crystal & space group & theory & bulk elastic modulus [GPa] \\
\hline
CaYCd2 & #225 & r2SCAN & 48 \\
Ag7Sn & #187 & r2SCAN & 96 \\
Li3TmZn5 & #164 & r2SCAN & 58 \\
Dy2Sc2S5 & #12 & r2SCAN & 82 \\